Q: What does r²SCAN give for a Be-for-Mg substitution in Cd3Mg2STe4 (Cm) (substitution level 1/6)?
A: The substitution energy E_sub is 1.40 eV.

Task: estimate the LDA result for a Re-for-Mo substitution in MoNi2Si3 (R3m) (substitution level 1/4) (remark: doubtful: it includes the strain energy of another functional's geometry).
Answer: substitution energy E_sub 0.63 eV